Computed values

With r2SCAN, we obtain for BeZnSeTe (space group P3m1, trigonal) a calculated band gap of 1.84 eV.
With PBEsol0, we obtain for RbBe4As3 (space group P4/mmm, tetragonal) a calculated band gap of 1.72 eV.
With PBEsol, we obtain for B4NP2As (space group R3m, rhombohedral) (remark: doubtful: the gap is so narrow that the bands may be crossed or inverted) a calculated band gap of 0.04 eV.
Calculations on Ca2RhAl3 (space group R-3m, rhombohedral) with HSE06 yield a calculated band gap of 0.00 eV.
Calculations on zincblende MgSe (space group F-43m, cubic) (+2.4% biaxial (001) strain at constant perpendicular cell length) with HSE12 yield a calculated band gap of 3.68 eV. Experiment gives unstrained MgSe (zinc blende, F-43m) a band gap of 4.05 eV (300 K).
With HSE06, we obtain for Lu4O4HF3 (space group Pm) a calculated band gap of 5.87 eV.
With HSE06+D3, we obtain for F (space group C2/m, monoclinic) (P = 4.5 GPa) a calculated band gap of 5.61 eV.
With HSE06, we obtain for Cu2In2SeSTe2 (space group C2, monoclinic) a calculated band gap of 0.89 eV.
With HSE06, we obtain for bct Si (space group I4/mmm, tetragonal) a calculated band gap of 0.80 eV. Experiment gives Si (diamond structure, Fd-3m) a band gap of 1.1 eV (0 K).
With SCAN, we obtain for half-Heusler NbRuSb (space group F-43m, cubic) a calculated band gap of 0.58 eV.
With HSE06, we obtain for SrIrFeGe2 (space group I-4m2, tetragonal) a calculated band gap of 0.00 eV.
With GW (G₀W₀@HSE06), we obtain for CaY2TiO6 (space group R3, rhombohedral) (at the lattice parameters of CaIn2TiO6) a calculated band gap of 6.37 eV.
With HSE06, we obtain for TiO2 (space group Pna21, orthorhombic) (-2% strain applied along the [010] axis) a calculated band gap of 4.94 eV. When unstrained TiO2 (tetragonal) is measured, the band gap is 3.1 eV.
Calculations on Ba2MoZnN (space group P4/mmm) with HSE06 yield a calculated band gap of 0.00 eV.
With HSE06, we obtain for alpha-GaN a calculated band gap of 3.20 eV. As measured, GaN (P63mc) has a band gap of 3.4 eV (2H).
Calculations on MgHgSi2As3P (space group P1, triclinic) with HISS yield a calculated band gap of 2.17 eV.